Computed values

crystal & space group & system & method & remark & result \\
\hline
W2Ni intermetallic & Cmmm & fixed W2Mo cell & DFT-HSE06 & - & lowest ω_opt(Γ) (< 0 if imaginary) -77.71 cm-1 \\
Cd4ZnSe2Te3 & R3m & - & PET-MAD-S 1.6+D3(BJ) (machine-learned potential) & without LO-TO splitting & maximum zone-center phonon frequency (no LO-TO splitting) 220 cm-1 \\